formula, symmetry, theory, modulus of rigidity (G) [GPa], modulus of elasticity [GPa], Poisson coefficient, D_calc [g/cc], B [GPa], A_U
YNiIn2, "Cmcm, no. 63", DFT-r2SCAN, 46.5, 119, 0.28, 7.61, 88.6, 0.82
Ca4Ir7Sb6, "Im-3m, no. 229", DFT-r2SCAN, 76.9, 193, 0.25, 11.2, 131, 0.04